Calculated properties

defective BaZrO3 in the perovskite structure with 1 O vacancy and 1 Zr-site Mg per 8 f.u., lowest-energy configuration found, zero stress, space group Cm, pseudocubic axes with a ≤ b ≤ c by DFT (PBEsol) (remark: not checked against measurements) => lattice constant a 4.162 Å, lattice constant b 4.162 Å, lattice constant c 4.176 Å, volume per formula unit 72.34 Å³, mean bond angle at the anions that join octahedra 170.6 degrees, largest deviation of a cell angle from 90° 0.1 degrees
a-GaZnO (Ga:Zn = 1:5), Zn atom (neighbours O at 1.95 and 2.00 Å; H at 1.64 Å; nearest metal Ga at 3.08 Å; 1.64 Å from the defect) at an O vacancy holding one H (charge 0; as H on metal; the missing O was bonded to 4 Zn; nearest metals Zn at 1.9 Å, Zn at 2.0 Å, Zn at 2.1 Å, Zn at 2.4 Å and Zn at 3.6 Å) by r2SCAN meta-GGA (remark: not checked against measurements; a learned potential made the glass; the isotropic part lacks core polarization; this form is never the stable one in HSE06) => isotropic ⁶⁷Zn hyperfine coupling -13.3 MHz, principal ⁶⁷Zn hyperfine value (smallest in size) -9.8 MHz, principal ⁶⁷Zn hyperfine value (middle in size) -14.2 MHz, principal ⁶⁷Zn hyperfine value (largest in size) -15.9 MHz